DFT results

Formula & Space group & System & Method & Remark & Surface energy per unit area [J/m²] \\
\hline
tetragonal Ge1 Th2 (310) & I4/mcm, no. 140 & - & DFT-r2SCAN & - & 1.50 \\
tetragonal Hf4 N4 Ta1 (101) & I4/m, no. 87 & - & DFT (LDA) & - & 2.85 \\
NbCoB2 & Pnma & (410) surface, no spin & DFT-PBEsol & - & 3.45 \\
zinc silicate phase III (100) & - & - & DFT-r2SCAN & - & 0.96 \\
rhombohedral Co8 Mn1 Y3 (101̄1) & R3m, no. 160 & - & DFT-r2SCAN & - & 1.67 \\
tetragonal tungsten trioxide (001) & P4/nmm, no. 129 & - & DFT-r2SCAN & - & 0.38 \\
tetragonal Cr1 Ge1 O4 (310) & I4₁md, no. 109 & - & DFT-r2SCAN & - & 1.23 \\
Ag2InGaS4 & I-4 & (102) surface & DFT-r2SCAN & - & 0.50 \\
orthorhombic Ba1 Li1 Te3 Y1 (001) & Cmcm, no. 63 & - & r2SCAN+rVV10 & - & 0.57 \\
α-Ta5Si3 & I4/mcm & (411) surface & DFT-r2SCAN & - & 2.60 \\
orthorhombic Ga8 Mg3 Zn3 (100) & Immm, no. 71 & - & DFT-r2SCAN & - & 0.73 \\
B2 TiOs (211) & - & - & DFT-r2SCAN & - & 3.40 \\
cubic Ag4 Cd1 Pm1 (331) & F4̄3m, no. 216 & - & DFT-r2SCAN & - & 1.10 \\
tetragonal Hf1 Pd2 (103) & I4/mmm, no. 139 & - & DFT-r2SCAN & - & 1.90 \\
orthorhombic Fe1 Rh4 Si2 (100) & Pnma, no. 62 & - & DFT-r2SCAN & - & 2.02 \\
monoclinic Al2 Ge1 Si3 W3 (131) & C2, no. 5 & - & DFT-r2SCAN & - & 2.12 \\
monoclinic B2 Gd2 Ge1 O8 (101̄) & P2₁/c, no. 14 & - & DFT-r2SCAN & - & 0.66 \\
monoclinic La1 Na1 O3 Pd1 (001) & C2/m, no. 12 & - & DFT-r2SCAN & - & 0.45 \\
monoclinic Ba3 Cu4 Sb4 (311) & C2/m, no. 12 & - & DFT-r2SCAN & - & 0.55 \\
Mn2Pd3 & I4/mmm & (110) surface & RPBE & - & 1.36 \\
Cu2MgSiSe4 & I-4 & (132) surface & r2SCAN+rVV10 & may be polar & 0.67 \\
DyNiGa2 & Cmcm & (010) surface, no spin & DFT-r2SCAN & - & 1.31 \\
HfNb4C4 & I4/m & (310) surface & DFT-r2SCAN & - & 1.95 \\
zinc-blende cobalt(II) oxide (110) & F4̄3m, no. 216 & - & DFT-r2SCAN & - & 1.10 \\